NiSi2 (Fm-3m), -3% uniaxial strain along [001] by PET-OMAD-S (machine-learned potential) → lowest optical phonon frequency at Γ (imaginary shown as negative) 305.3 cm⁻¹
trigonal MgCd2SeTe2 (P3m1) by PET-MAD-S 1.6 (machine-learned potential) → arithmetic mean of the Voigt and Reuss shear moduli 13.30 GPa, VRH Young's modulus 35.87 GPa, elastic modulus C11 60.73 GPa, elastic modulus C12 29.24 GPa, elastic modulus C13 27.65 GPa, elastic modulus C33 65.72 GPa
monoclinic BiSbTe3 (Cm) by PBEsol+D3(BJ) → mean atomic volume 31 Å³ per atom
trigonal VSn2S6 (P-3m1), at 1 GPa by r2SCAN → net spin moment 0.1 μB/atom
NaCl-type VH by MS2 → average DOS within approximately ±0.2 eV of the Fermi level 0.799 states/eV per atom, average band velocity magnitude at E_F 2.672 10⁵ m/s
karelianite (V2O3), ε_biax = +1.5% in the (0001) plane by PBEsol+U (remark: doubtful) → average DOS within approximately ±0.2 eV of the Fermi level 0.182 states/eV per atom, spin polarization near the Fermi level 100 %
cubic Ni4GeS8 (F-43m) by RPBE → calculated band gap E_g 0.0 eV
AuO2F6 (P-1), +3% biaxial strain in the (001) plane by r2SCAN+D3(BJ) → elastic strain energy 1.218 meV per atom, average of the two in-plane principal stresses (tension taken as positive) 0.961 GPa